Calculated properties

Formula, Symmetry, System, Functional, Remark, Result
Fe3PtPdNi3, P4mm, "neutral Ni-on-Pt antisite, 32-atom cell", HSE06, -, density of states within about 0.4 eV of the Fermi level 0.352 states/eV per atom; spin polarisation near the Fermi level -53.80 %; net spin moment of the cell 51.39 μB; largest spin moment on one atom 3.501 μB
LiTi3Co8Si4, Pm-3m, -, PBEsol, -, formation energy -0.7 eV per atom
CoCuPdPt, "P4mm, tetragonal", -, r2SCAN, -, density of states within about 0.4 eV of the Fermi level 0.718 states/eV per atom; spin polarisation near the Fermi level -53.68 %; largest spin moment on one atom 2.218 μB
AuPd2Si4, "R-3m, rhombohedral", "Ge substitutional on Si (7-fold site), 1 in every 28 substituted", LDA, doubtful: it includes the strain energy of another functional's geometry, substitution energy 0.3 eV
Au4Zn, R-3m, "(10-11) surface, 10.0 Å film", HSE12s, -, work function 4.7 eV
MoPtRh(110) surface, "I4mm, tetragonal", 7.7 Å slab, r2SCAN, -, work function 4.9 eV
BaCu2Rb9Sb4, "P1, triclinic", dopants on mutually distant sites, PBEsol, "doubtful: the moment doesn't fit the electron count, so bands are partly filled on this k-mesh", calculated gap between filled and empty levels 0.000 eV; calculated widest gap near the Fermi level 0.204 eV
Al2Ga2InSb5, "Cm, monoclinic", "Mg substitutional on Ga (site 1 of 2), 1 in every 6 substituted", LDA, doubtful: it includes the strain energy of another functional's geometry, substitution energy 0.1 eV
MoSe4Zr, -, "P substitutional on Se (next to 2 Mo and 1 Zr) in a sheet, 1 in every 24 substituted", r2SCAN, "doubtful: a missing or small moment may come from starting with too little spin, or none", work function 5.5 eV
Au2Ga2Sb(0001) surface, "P63/mmc, hexagonal", 19.2 Å slab, HISS+SOC, -, work function 4.2 eV
Y2Sc2CSn2, I4/mmm, -, MACE-MPA-0 (machine-learned potential), without LO-TO splitting, highest zone-center phonon frequency 449 cm⁻¹
AlIn2N3, "R3, rhombohedral", -, TPSSh, -, calculated widest gap near the Fermi level 1.272 eV; calculated gap between filled and empty levels 1.272 eV
MoPd2, "I4/mmm, tetragonal", "In substitutional on Pd, 1 in every 18 substituted", HSE06, -, substitution energy -0.2 eV
VMo2, P21/m, "(001) surface, 14.9 Å film", rMS-RPBEl, -, density of states within about 0.2 eV of the Fermi level 0.670 states/eV per atom
As2Ga4InSb3, "R3m, rhombohedral", -, PBEsol, without LO-TO splitting, highest zone-center phonon frequency 250 cm⁻¹
LaY4Se5, R-3m, "(11-20) surface, 4.0 Å film", HSEsol, -, density of states within about 0.2 eV of the Fermi level 0.602 states/eV per atom
ZrAg2In, Fm-3m, "neutral Zr vacancy, 32-atom cell", r²SCAN+SOC, -, density of states within about 0.4 eV of the Fermi level 0.335 states/eV per atom
Ca2IrO6Ru, "C2/m, monoclinic", -, r²SCAN+SOC, -, "density of states within about 0.4 eV of the Fermi level 0.346 states/eV per atom; largest spin moment on one atom 1.406 μB; largest orbital moment on one atom, in size 0.153 μB"
Fe3Ni4, Immm, "(110) surface, 10.1 Å film", r2SCAN, -, net magnetic moment 1.7 μB per atom
O6SbScSr2, "I4/m, tetragonal", "neutral vacancy on the Sr sublattice, simulation box of 30 atoms", r²SCAN+D3(BJ), -, net spin moment of the cell 2 μB; largest spin moment on one atom 0.179 μB
Pt2Sc3Sn3(10-10) surface, "P-62m, hexagonal", 12.8 Å slab, PET-OMat-S (machine-learned potential), -, surface energy 1.3 J/m²
Cu4IrTa, "F-43m, cubic", "neutral Ta-on-Ir antisite defect, 24-site supercell, all Δμ = 0 relative to the elemental phases", mBEEF, doubtful: it includes the strain energy of another functional's geometry, formation energy 1.5 eV
Co3FeSc4(100) surface, "I4/mmm, tetragonal", 6.5 Å slab, PBEsol, -, surface energy 2.0 J/m²
AsCaLi, -, "film with its surfaces parallel to the (001) planes, ca. 8 Å thick, outermost calcium exchanged for cadmium", HSE06, -, calculated band gap 1.5 eV
ordered Ta0.375Nb0.625P, "Amm2, orthorhombic", -, r²SCAN+D3(BJ)-ATM, -, calculated gap between filled and empty levels 0.000 eV
SnGe2SiSe8, P-4, "neutral Sn interstitial, 48-atom cell", r2SCAN, -, calculated widest gap near the Fermi level 1.444 eV; calculated gap between filled and empty levels 1.444 eV
Ag2Se3Sn, -, "film with its surfaces parallel to the (010) planes, approximately 13 Å thick, {110} in cubic notation", PBEsol, -, density of states within about 0.2 eV of the Fermi level 0.084 states/eV per atom
Np2Pd2In, P4/mbm, "Ga substituting for In, 1 in 6", PBEsol, not the ground state, lattice constant a 7.410 Å; lattice constant c 3.830 Å; mean distance from the doped site to its 4 nearest neighbours 2.877 Å; change in volume per atom -1.010 %
Co5Cu3, Fmm2, "neutral Co vacancy (next to 8 Co and 4 Cu), 32-atom cell, Co-rich", PET-OMat-S (machine-learned potential), -, formation energy 1.5 eV
CaGa3Rh, "I4mm, tetragonal", -, LDA, -, density of states within about 0.2 eV of the Fermi level 0.512 states/eV per atom
alpha-copper(I) tetrabromoaluminate(101) surface, -, 15.0 Å slab, HSE12, -, ionization potential 7.3 eV
PtSb5Ti10, "I422, tetragonal", "neutral vacancy on the Ti sublattice (6-fold site), simulation box of 32 atoms", HSE06, -, density of states within about 0.4 eV of the Fermi level 0.582 states/eV per atom